## reaction Ru(C6H6)(chd)* + O* → Ru(chd)* + cyclo[CH(O)CHCHCHCHCH]* on Ru(10-11), chd: 1,3-cyclohexadiene
r2SCAN+rVV10//rev-vdW-DF2 results
remark: the same calculation in rev-vdW-DF2 missed its lab check; only an estimate, as no saddle converged
reaction barrier referenced to the separately adsorbed reactants: 1.03 eV

## the third transition state in the aqueous cleavage of the Si-Ge bond of SiH2(GeH3)-GeH3 (a cluster model of SiGe) by HF with H3O⁺, 3 further explicit waters, etchant at 1 mol/L, its parts already together, associative path; at this point: 2 H transfers
B3LYP-D4/C-PCM results
length of the Si–Ge bond to the leaving group: 3.686 Å
magnitude of the imaginary vibrational frequency: 935 1/cm

## SiO₂(101) (α-cristobalite, 4.9 single silanols/nm²), band of the O-H stretch of OH bonded to Si (one mode per cell) at the reacting site before the step O-SiMe3* + SiH2(NEt2)2 → O-SiH2(NEt2)* + SiMe3(NEt2) (earlier: SiMe3(NMe2) binds at O-H and loses NMe2 as HNMe2), slab model with a cell area of 1.6 nm²
DFT (PBEsol) results
remark: not checked against measurements; rough, from few k-points
per-cell infrared absorption intensity summed over x and y in the surface plane: 250 km/mol

## V_O + 2 N (replacing 2 O beside the vacancy) near the a-InGaZnO₄/a-SiO₂ interface (model no. 2), 2.3 Å from interface 1 on the amorphous InGaZnO₄ side
HISS results
remark: one site in one model; the defect moves or rebonds away from this site; an unsure charge correction; a lower structure may be missing; involves a charge at which two N have bonded as N2 or its anion; its depth differs with its charge; not checked against measurements
passivation reaction energy (negative if exothermic) exchanging atoms with N₂ molecules and O₂ molecules, Fermi level at mid-gap of amorphous InGaZnO₄: 2.88 eV

## H₃O⁺-mediated Ge–Si bond hydrolysis in GeH(OH)₂–SiH₃ (SiGe cluster model) in aqueous solution, 3 more waters included explicitly, 1 mol dm⁻³ etchant, proceeds dissociatively
ωB97M-V/SMD//B3LYP-D4 results
remark: this method missed its lab check; probably too high, as the hydronium must stay beside the bond; ωB97M-V's barriers for Ge and SiGe are far above those from measured etch rates
effective activation Gibbs energy at 25 °C (maximum rise above the lowest preceding minimum, reactants included): 211.1 kJ/mol
per-bond log10 TST rate (rate in s⁻¹) for 1 M etchant at T = 25 °C: -24.2
dilute-limit log k at 25 °C (k = second-order Eyring rate constant per bond in M⁻¹ s⁻¹): -24.2

## pristine (001) facet of m-HfO₂, surface Hf atom (bonded to 6 O, and to Cl of the adsorbate; 1.1 Å below the adsorbate-free surface's top heavy atom) beside intact adsorbed ZrCl4, adsorbed at an areal density of 0.95/nm²
r2SCAN+rVV10 results
remark: the surface is metastable, as it has a lower form; partly dissociated, with a bond stretched by over 18%; a bond of the surface opens
Hf-O bond length (min): 1.99 Å
largest bonded Hf–O distance: 2.22 Å
d(Hf–Cl_ads): 2.94 Å

## H₂SO₅-mediated oxidation of the Si-Si bond of SiH₃-SiH₃ (cluster model for Si) in water, 3 more explicit waters, c(etchant) = 1 mol/L, etchant preassembled, oxidation in one step
ωB97M-V/C-PCM//B3LYP-D4 results
remark: this method missed its lab check; another saddle is lower in this method
log10 of the pseudo-first-order Eyring rate constant per bond in s⁻¹ at 25 °C and 1 mol/L preassociated etchant: -13.9

## OH adsorbed on AlN(101̄0), with one F on each top Al and one H on each top N, not dissociated, surface concentration 1.08E14 cm-2
r2SCAN+rVV10 results
remark: a bond of the surface opens
distortion energy of the surface on adsorption: 5.57 eV
energy cost of distorting the adsorbate from its free geometry to its adsorbed geometry: 0.01 eV
adsorbate-surface interaction energy relative to the deformed fragments: -6.45 eV
nonlocal dispersion contribution to the adsorption energy: -0.12 eV
change in zero-point vibrational energy on adsorption: 0.17 eV
maximum adsorbate vibrational wavenumber (harmonic approximation): 3857 1/cm

## non-crystalline InGaZnO₄, reaction In-O + H2 → In-H + H-O of one molecule with one In-O bond, for one 2.09 Å bond chosen for a low-energy transition state, attacked In bonded to 5 O, leaving O bonded to 1 Zn and 2 In at 93° and 132° to that bond
rev-vdW-DF2 on r2SCAN+rVV10 geometries results
remark: the same calculation in r2SCAN+rVV10 missed its lab check on reaction energies; a learned potential made the glass; other bonds change too; the search is unsure in glasses with a metal; reducing the cations instead may be far more favourable; includes a lasting rearrangement of the glass
energy of reaction from the separated gas molecule and glass, negative when energetically favored: 0.26 eV

## OsAl in Pm3̄m, Cd(Al), chemical potentials bounded by the elemental phases or spontaneous vacancy formation, competing compounds not considered
RPBE on r2SCAN geometries results
remark: not checked against measurements
Cd impurity formation energy in the Os-rich limit, referenced to bulk Cd: 2.67 eV
Cd impurity formation energy in the Al-rich limit, referenced to bulk Cd: 3.39 eV

## thermal ALD of TiSi2 on Si/Ti-terminated C54-TiSi2(131) (axes a < b < c) from Ti(N(CH3)2)4, then SiH4, then H2, doses: 10 Pa for 2 s then 100 Pa for 10 s then 100 Pa for 10 s, with 5 s purges
a mean-field microkinetic model on rev-vdW-DF2 (worse than guessing on published processes) results
remark: this model missed its lab check; the model has no sink for the precursor's carbon, so any that stays limits growth; saturation is unsure, as dense layers rebuild the surface; no growth of TiSi2, with solid Si3N4 favoured; that may be false, as this functional puts deposition too far uphill; not yet steady
net Si GPC at 300 °C: 0.022 atoms/nm²
net Ti GPC at 300 °C: 0.011 atoms/nm²

## adsorbed Zn cluster of size n = 5 on Ag(111), minimum-energy configuration found, non-reacted with the surface
RPBE results
remark: the same calculation in r2SCAN+rVV10 missed its lab check
energy released per atom when isolated adatoms aggregate into the cluster (positive if exothermic): 0.17 eV
detachment energy of one atom to an isolated adatom: 0.34 eV
formation energy per atom with respect to bulk metal: 0.22 eV
E_bind per atom, free-atom reference (positive = stable): 0.52 eV
energy to split into supported clusters of 3 and 2 atoms: 0.38 eV